Calculated properties

Compound; Space group; Case; Method; Result; experiment
Ti4Hg2ON; P-3m1; -; the Boltzmann equation for a metal (r²SCAN, scaled by Ziman's formula, with PBEsol's spin-orbit correction); phonon-limited resistivity at 77 K from the Ziman formula (r2SCAN, including any spin-orbit correction) 4.03 μΩ cm; -
(110)-oriented NiInSb surface; F-43m; nonmagnetic calculation; r²SCAN+rVV10; surface energy 0.88 J m⁻²; -
TiW2Si6; C222; -; r2SCAN meta-GGA; formation energy from the elements -0.36 eV atom⁻¹; -
K2Sb4S7; C2/c; -; HSE06 with spin-orbit coupling; "minimum direct gap minus fundamental gap from HSE06 with spin-orbit coupling 0.23 eV; HSE06 band gap reduction due to spin-orbit coupling 0.02 eV"; -
BaZnBiAs; I4/mmm; (102) surface; r²SCAN+rVV10; surface energy 0.67 J m⁻²; -
Mo3Ir; Pm-3n; -; PBEsol, Reuss's bound at 300 K; PBEsol Reuss bulk modulus KR at 300 K 294.5 GPa; -
Mn2FeSbO6; P21/c; -; r²SCAN+U; "density 5.88 g/cm³; energy above the convex hull of competing phases 40 meV per atom"; Mn2FeSbO6 (ilmenite type, R-3): density = 5.63 g/cm³
(0001)-oriented Ra3CdO4 surface; R-3c; -; r2SCAN meta-GGA; valence band maximum below the vacuum level 2.95 eV; -
HfZr3C2; R-3m; -; r2SCAN meta-GGA; "shear elastic modulus 75 GPa; Young's modulus E 191 GPa"; -
YIr2B2; Fddd; -; r2SCAN meta-GGA; "density 11.28 g/cm³; energy above the convex hull of competing phases -20 meV per atom; cohesive energy 6.99 eV atom⁻¹; density of states at the Fermi level 0.42 per eV per atom"; -
KTa3O8; P21/c; temperature: 300, mass of: K, mass: 23.0; Boltzmann equation in r²SCAN, with K's mass set to 23; "average lattice thermal conductivity at 300 K (BTE, r2SCAN) with the atomic mass of one element changed 2.10 W/m·K; largest principal value of the r2SCAN BTE lattice thermal conductivity tensor at 300 K with the mass of one element artificially altered 3.28 W/m·K; minimum over directions of the lattice thermal conductivity κl at 300 K from r2SCAN Boltzmann transport with mass substitution on one element 1.33 W/m·K; ratio of maximum to minimum directional lattice thermal conductivity at 300 K from the Boltzmann transport equation with r2SCAN and an altered atomic mass for one element 2.46; orientationally averaged lattice thermal conductivity κl at 300 K with monoisotopic elements and mass substitution on one species (Peierls–Boltzmann equation, r2SCAN) 2.10 W/m·K; mean fractional linewidth ⟨Γ/ω⟩ at T = 300 K from the phonon BTE (r2SCAN, one element assigned a different mass) 2.41 %"; -
Sc9In3O2; P-3m1; -; r2SCAN meta-GGA; "density 4.84 g/cm³; energy above the convex hull of competing phases 9 meV per atom; cohesive energy 4.76 eV atom⁻¹; density of states at the Fermi level 0.57 per eV per atom"; -
Ca30FeVO32; P4/mmm; -; r²SCAN+U; "MFP above which phonons contribute half of κL at 300 K from the Boltzmann transport equation with r²SCAN+U 332.0 nm; Γ_4ph/Γ_total of heat-carrying phonons at 300 K (r2SCAN+U, BTE) 5.8 %"; -
LiNiMnO4; Imma; temperature: 300; Boltzmann equation in the hybrid HSE06; "mean frequency-normalised phonon linewidth at 300 K from HSE06 Boltzmann transport 0.68 %; ratio of coherences' conductivity κC to total lattice thermal conductivity at 300 K (Boltzmann equation, HSE06) 1.62 %"; -
Mg2CdSe3; Cc; element: Cd; r²SCAN+rVV10, harmonic; "min ω_opt(Γ) (r2SCAN, < 0 if imaginary) 42 cm⁻¹; largest vibrational wavenumber at the Brillouin-zone centre (r2SCAN, LO shift omitted) 302 cm⁻¹; minimum r2SCAN phonon frequency at cell-doubling zone-boundary points (negative if imaginary) 33 cm⁻¹; phonon ω_min (r2SCAN, negative if imaginary, else 0) 0 cm⁻¹; highest lattice vibrational frequency from the r2SCAN meta-GGA 327 cm⁻¹; r²SCAN mean phonon frequency 170 cm⁻¹"; -
NaBiO2; C2/c; -; r²SCAN+rVV10; bulk modulus B0 54 GPa; -